Calculated properties

DFT-r2SCAN gives Sc2NbZn (space group P4/mmm) (-3.6% biaxial strain in the (100) plane) a density of states within about 0.2 eV of the Fermi level of 0.825 states/eV per atom, a mean Fermi velocity of 3.392 10⁵ m/s, an energy relative to the unstrained cell of 28.63 meV/atom and a mean in-plane stress, positive in tension of -6.180 GPa.
AM05 gives orthorhombic ordered Cs$_{2}$Cd$_{0.5}$Hg$_{0.5}$Br (space group No. 38) (remark: doubtful: it includes the strain energy of another functional's geometry) an energy of mixing from Cs2HgBr and Cs2CdBr in the Cmcm structure of -1.681 meV/atom.
DFT-r2SCAN predicts that ZnLi2SiS4 (space group Pmn21) has a static dielectric constant of 7.0.
DFT-HSE06 predicts that trigonal Ti$_{3}$CN$_{2}$ (space group No. 164) has a density of states within about 0.2 eV of the Fermi level of 0.314 states/eV per atom.
DFT-PBEsol predicts that K2GaScO4 (space group P2/m) (remark: without LO-TO splitting) has a highest zone-center phonon frequency of 552 cm-1.
SevenNet-l3i5 (machine-learned potential) predicts that wurtzite CdTe (space group No. 186) (+1% biaxial strain in the (11-20) plane) has a lowest optical phonon at the zone centre (negative if imaginary) of 27.68 cm⁻¹.
DFT-HSE06 predicts that cubic Pd$_{3}$Ga (space group No. 221) has a density of states within about 0.2 eV of the Fermi level of 0.628 states/eV per atom and a mean Fermi velocity of 4.393 10⁵ m/s.
PET-OMat-S (machine-learned potential) predicts that orthorhombic MoRu$_{7}$ (space group No. 35) has a shear modulus (Hill average) of 156.9 GPa, a Young's modulus (Hill average) of 397.6 GPa, a Poisson's ratio (Hill average) of 0.267, a longitudinal speed of sound in a polycrystal of 6.429 km/s, a transverse speed of sound in a polycrystal of 3.627 km/s and an elastic Debye temperature of 498.6 K.
DFT-r2SCAN gives wurtz-stannite MgCu$_{2}$SiS$_{4}$ (-2.4% biaxial strain in the (010) plane) (remark: without LO-TO splitting) a highest zone-center phonon frequency of 532 cm-1.
SCAN0 gives cubic NaLiTe (space group No. 216) a calculated smallest direct gap of 4.258 eV.
DFT-HSE06 predicts that BaMgHg2Al2 (space group P-3m1) (remark: without LO-TO splitting) has a highest zone-center phonon frequency of 243 cm-1.
MACE-MPA-0+D3(BJ) (machine-learned potential) predicts that monoclinic ScSb$_{3}$Se$_{4}$Te$_{2}$ (space group No. 8) has a lowest optical phonon at the zone centre (negative if imaginary) of 46.46 cm⁻¹.
DFT (LDA) gives cubic ordered Mg$_{0.75}$Hg$_{0.25}$S (space group No. 215) a calculated smallest direct gap of 1.765 eV.
DFT (LDA) predicts that trigonal CaCd$_{5}$P$_{4}$ (space group No. 164) has a density of states within about 0.2 eV of the Fermi level of 0.108 states/eV per atom.
PET-OMat-S (machine-learned potential) predicts that V2Pd (space group P4/nmm) has an elastic constant C44 of 48.01 GPa, a Poisson's ratio (Hill average) of 0.382, a longitudinal speed of sound in a polycrystal of 5.332 km/s, a transverse speed of sound in a polycrystal of 2.333 km/s and an elastic Debye temperature of 324.8 K.
r2SCAN+rVV10 gives orthorhombic SnCd$_{2}$Te$_{3}$ (space group No. 31) a calculated smallest direct gap of 1.657 eV.